Computed values

| Crystal | Symmetry | Method | Result |
|---|---|---|---|
| La2Bi3Te3I9 | Cm | HSE06 with spin-orbit coupling | CB-edge spin splitting Δc from HSE06 147 meV; HSE06 linear spin-splitting constant α_CBM 1.90 eV Å; relative weight of the Rashba component in the HSE06 conduction-band-edge spin texture 99 %; single-axis share of the spin texture at the conduction band minimum in HSE06 50 %; overall proportion of CBM spin polarization along one axis from HSE06 50 %; valence-band-edge valley splitting calculated with HSE06 0.000 meV |
| CaTaO2N | P212121 | r2SCAN+rVV10 | crystallographic density Dx 7.30 g/cc; formation energy ΔEcp relative to the most competing phases 0 meV atom⁻¹; atomisation energy per atom 6.91 eV per atom |